DFT results

According to LAK, Ag1 Al1 La1 Y1 (F-43m) has a near-Fermi-level density of states (DOS, window half-width ≈ 0.2 eV) of 0.742 states/eV per atom and an average band velocity magnitude at E<sub>F</sub> of 2.465 10⁵ m/s.
At the HSE06 level, Al1 N6 Sc5 (P2/m) shows a calculated E<sub>gap</sub> of 1.17 eV.
At the PET-OMat-S (machine-learned potential) level, Al2 Ga1 N4 Sc1 (Pmm2) shows a volume per atom of 11.9 Å³/atom.
At the LDA level, Ni1 Si2 Zr2 (Immm) (remark: doubtful: it includes the strain energy of another functional's geometry) shows a heat of formation of -0.96 eV/atom.